Simulation summary

CaLa2Pd2 (P4/mbm)
functional: TM
density of electronic states g(E) within roughly 0.4 eV on either side of the Fermi level: 0.894 states/eV per atom

Zr2Si (I4/mcm)
functional: MS1
density of electronic states g(E) within roughly 0.4 eV on either side of the Fermi level: 0.560 states/eV per atom

La2Ni4AgGe3 (C222)
functional: DFT (PBEsol)
density of electronic states g(E) within roughly 0.4 eV on either side of the Fermi level: 0.719 states/eV per atom

Sc6PTe3Se2 (C2/m), neutral antisite Te on the Se sublattice, periodic cell with 36 atoms
functional: HISS
density of electronic states g(E) within roughly 0.4 eV on either side of the Fermi level: 0.339 states/eV per atom

LaRuSn3 (I4mm)
functional: HSEsol
density of electronic states g(E) within roughly 0.4 eV on either side of the Fermi level: 0.322 states/eV per atom

RhPtCu2 (P4/mmm)
functional: DFT (r2SCAN)
density of electronic states g(E) within roughly 0.4 eV on either side of the Fermi level: 1.319 states/eV per atom

CaAu10Cu2 (P-1)
functional: DFT (PBEsol)
density of electronic states g(E) within roughly 0.4 eV on either side of the Fermi level: 0.282 states/eV per atom

Ba2Au2Al6Si3 (I4mm), neutral missing Al atom (5-fold site), periodic cell with 26 atoms
functional: DFT (PBEsol)
density of electronic states g(E) within roughly 0.4 eV on either side of the Fermi level: 0.338 states/eV per atom

W2Ru3Ir3 (P-6m2), neutral missing Ir atom, periodic cell with 24 atoms
functional: DFT (LDA)
density of electronic states g(E) within roughly 0.4 eV on either side of the Fermi level: 0.710 states/eV per atom

Mg14CrGa (P-6m2)
functional: SCAN+rVV10
density of electronic states g(E) within roughly 0.4 eV on either side of the Fermi level: 0.344 states/eV per atom
spin polarization ratio near the Fermi energy: -5.52 %
largest on-site spin moment: 4.041 μB

A15 Mo3Sn (Pm-3n), Al substituting for Sn, 1/8 substitution
functional: LDA (VWN)
density of electronic states g(E) within roughly 0.4 eV on either side of the Fermi level: 0.576 states/eV per atom

La4Si2Sb (I-42d), Bi substituting for Si, 1 in 8
functional: hybrid DFT (HSE06)
density of electronic states g(E) within roughly 0.4 eV on either side of the Fermi level: 0.639 states/eV per atom

Ti5Co3 (P6_3/mcm), neutral interstitial O atom, periodic cell with 32 atoms
functional: hybrid DFT (HSE06)
density of electronic states g(E) within roughly 0.4 eV on either side of the Fermi level: 0.726 states/eV per atom

PdNi3Ga3Al (R3), neutral C interstitial, 32-atom cell
functional: DFT (PBEsol)
density of electronic states g(E) within roughly 0.4 eV on either side of the Fermi level: 0.261 states/eV per atom

Ba6Ga2O (P2_1/c)
functional: optB88-vdW
density of electronic states g(E) within roughly 0.4 eV on either side of the Fermi level: 0.936 states/eV per atom

Nb2TiMoC4 (I-4m2), neutral Ti-on-Nb antisite (site 2 of 2), 32-atom cell
functional: DFT (r2SCAN)
density of electronic states g(E) within roughly 0.4 eV on either side of the Fermi level: 0.397 states/eV per atom

D022 vanadium trialuminide, W substituting for Al (site 2 of 2), 6.67% W doping
functional: rMS-RPBEl
density of electronic states g(E) within roughly 0.4 eV on either side of the Fermi level: 0.467 states/eV per atom

Ca2PtAl3 (P6_3/mmc), neutral missing Al atom, periodic cell with 36 atoms
functional: hybrid DFT (HSE06)
density of electronic states g(E) within roughly 0.4 eV on either side of the Fermi level: 0.307 states/eV per atom

NiAs-type PtSn (P6_3/mmc)
functional: DFT (PBEsol)
density of electronic states g(E) within roughly 0.4 eV on either side of the Fermi level: 0.370 states/eV per atom

Hf4GeSi (P4/mcc), Zr substituting for Hf, 1/16 substitution
functional: hybrid DFT (HSE06)
density of electronic states g(E) within roughly 0.4 eV on either side of the Fermi level: 0.306 states/eV per atom

Hf3Zr4TaN8 (P3m1), O substituting for N (site 3 of 8), 12.5% O doping
functional: DFT (r2SCAN)
density of electronic states g(E) within roughly 0.4 eV on either side of the Fermi level: 0.298 states/eV per atom

LuCuIn (P31m), Zr substituting for Lu, 1/9 substitution
functional: hybrid DFT (HSE06)
density of electronic states g(E) within roughly 0.4 eV on either side of the Fermi level: 0.304 states/eV per atom

Y2IrPd3Ga4 (P-4m2), Pt substituting for Ir, 1 in 4
functional: optB88-vdW
density of electronic states g(E) within roughly 0.4 eV on either side of the Fermi level: 0.558 states/eV per atom

Sc6SnSe5 (C2/m), neutral Se vacancy (site 3 of 3), 36-atom cell
functional: BEEF-vdW
density of electronic states g(E) within roughly 0.4 eV on either side of the Fermi level: 0.582 states/eV per atom

NbWS4 (R3m), As substituting for S (site 3 of 8), 1 in 24
functional: GFN1-xTB (tight binding)
density of electronic states g(E) within roughly 0.4 eV on either side of the Fermi level: 0.601 states/eV per atom

Ta3B4 (Immm), Re substituting for Ta (7-fold site), 1 in 15
functional: hybrid DFT (HSE06)
density of electronic states g(E) within roughly 0.4 eV on either side of the Fermi level: 0.252 states/eV per atom

CaNiRuGe2 (I-4m2), Cu substituting for Ru, 1/5 substitution
functional: hybrid DFT (HSE06)
density of electronic states g(E) within roughly 0.4 eV on either side of the Fermi level: 0.305 states/eV per atom

D022 NbPd3, Pt substituting for Pd (site 1 of 2), 1/27 substitution
functional: DFT (r2SCAN)
density of electronic states g(E) within roughly 0.4 eV on either side of the Fermi level: 0.477 states/eV per atom

NbV5Mo2 (I4/mmm)
functional: HSE12
density of electronic states g(E) within roughly 0.4 eV on either side of the Fermi level: 1.019 states/eV per atom

Ta3NbRu4 (P4/mmm)
functional: hybrid DFT (HSE06)
density of electronic states g(E) within roughly 0.4 eV on either side of the Fermi level: 0.595 states/eV per atom

Ca2RhNi3Sb4 (P-4m2), neutral antisite Sb on the Ca sublattice, periodic cell with 30 atoms
functional: r2SCAN+rVV10
density of electronic states g(E) within roughly 0.4 eV on either side of the Fermi level: 0.528 states/eV per atom

BaPdNiGa (R3m), Zn substituting for Pd, 1/8 substitution
functional: DFT (r2SCAN)
density of electronic states g(E) within roughly 0.4 eV on either side of the Fermi level: 0.537 states/eV per atom